First-principles data

At the DFT-r2SCAN level, cubic RhPtNiGa (F-43m, no. 216) shows a density of states N(E) averaged over approximately E_F ± 0.2 eV of 0.980 states/eV per atom, an average v_F of 2.066 10⁵ m/s, a spin polarization near the Fermi level of -82.61 %, a highest spin magnetic moment among all atomic sites of 0.875 μB and an orbital magnetic moment μ_L of the most magnetic species of 0.039 μB.